[harmonic transition-state theory on r2SCAN+rVV10//rev-vdW-DF2] the reaction SiClF2* → SiClF* + F* on Si-terminated tetragonal MoSi2(112) (remark: the same calculation in rev-vdW-DF2 missed its lab check on barriers; the saddle has no imaginary mode on a rigid slab): log10(k_1/s⁻¹), forward step, T = 200 °C = 7.7, log10(k_1/s⁻¹), forward step, T = 300 °C = 8.5, log10(k_1/s⁻¹), forward step, T = 400 °C = 9.0, log10 of the backward rate constant in site⁻¹ s⁻¹ at 300 °C and unit coverages = 7.4
[scalar-relativistic r2SCAN] neutral Tc atom interacting with a neutral Pb atom in vacuum, lowest state found, φ defined by V(r) = (Z_1Z_2e²/4πε_0r)φ(r) (remark: not checked against measurements): φ(r = 0.9 Å) = 0.00826, φ(r = 1 Å) = 0.00581
[r2SCAN+rVV10//rev-vdW-DF2] reaction Ru(cymene)(chd)* → Ru(cyclo[CH2CHCHCHCHCH])(cymene)* + H* on Ru(10-15), chd: 1,3-cyclohexadiene, cymene: p-cymene (remark: this method puts whole depositions too far uphill): surface reaction energy ΔE, each adsorbate in its own cell = -0.65 eV
[r²SCAN] wurtzite GaN [P63mc], interstitial H next to interstitial N, charge +1, C1 symmetry, atom: the defect's N, with 1 H, 1 N and 2 Ga as neighbours: highest single-atom vibrational wavenumber with all other atoms frozen = 998 cm⁻¹, second-highest vibrational wavenumber from the single-atom partial Hessian (all other atoms frozen) = 892 cm⁻¹, lowest vibrational wavenumber from the single-atom partial Hessian (all other atoms frozen) = 594 cm⁻¹